crystal, symmetry, functional, formation energy [eV/atom]
PdIBr, P2₁/c, r²SCAN+rVV10, -0.34
BaPtAs, P6₃/mmc, r²SCAN+rVV10, -1.12
LaRhGeSi, Cmcm, r2SCAN meta-GGA, -0.92
Ba₂HgP₂, Ibam, r2SCAN meta-GGA, -0.93
BiSbI₆, P312, r²SCAN+D4, -0.44
HfGeSi, Cmcm, r2SCAN meta-GGA, -0.53
LiAlMo2O8, P2, r2SCAN meta-GGA, -2.39
Ca₂RhH₇, Cmmm, r2SCAN meta-GGA, -0.50